With MS-PBEl, we obtain for Sc2Pd5Au5 (C2/m) a density of states within about 0.4 eV of the Fermi level of 0.318 states/eV per atom. Calculations on the (010) face of MgCdZn2Se4 (Cm) (4.1-Å-thick slab) with r2SCAN+D3(BJ)-ATM yield an electron affinity of 3.33 eV.